DFT results

r2SCAN+rVV10 gives the reaction Hf(NMe2)4 → C8H23HfN4* + H* (by C-H scission; Hf(NMe2)4 = tetrakis(dimethylamido)hafnium) at a full inhibitor layer of (dimethylamino)trimethylsilane (bound by SiMe3(NMe2) → SiC5H14N* + ½ H2; 2.2 per nm²), less one molecule per cell, on clean Ru(101̄0) surface (0.92 nm² supercell) (remark: r2SCAN+rVV10's magnetism here may be an artefact) a transition-state Bader charge of the reacting Ru atom of 0.04 e, a transition-state Bader charge of the reacting C atom of 0.24 e and a transition-state Bader charge of the reacting H atom of -0.05 e.